First-principles data

formula; symmetry; case; theory; result
Hf6VSb2; #189; shear strain of +5.4% between the [1-100] and [0001] directions; PBEsol+DMFT; "largest lasting magnetic moment of any d shell in the paramagnetic regime 0.275 Bohr magnetons; largest unscreened (instantaneous) d-shell local moment 1.889 Bohr magnetons; quasi-particle mass in units of the bare band mass 1.071"
Zr3SSe2Te3; #156; -; rev-vdW-DF2; ΔH_f -1.18 eV/atom